- (110) CuAu₂Ti surface in P4/mmm, 6.3 Å thick layer: HSE06 density of states N(E) averaged over approximately EF ± 0.2 eV 0.370 states/eV per atom, spin polarization near the Fermi level 8.24 %, maximum local spin moment 1.044 μB
- (101̄0) Pt₃B₂ surface in R3̄c, 6.8 Å thick layer: r²SCAN+SOC density of states N(E) averaged over approximately EF ± 0.2 eV 0.379 states/eV per atom
- (101̄0) MgZn2-type EuMg₂ surface, 5.4 Å thick layer: r2SCAN density of states N(E) averaged over approximately EF ± 0.2 eV 0.998 states/eV per atom, spin polarization near the Fermi level 21.37 %, maximum local spin moment 7.223 μB
- NbMo2Pt in Ama2, (110) surface, 10.2 Å film: PBEsol density of states N(E) averaged over approximately EF ± 0.2 eV 0.977 states/eV per atom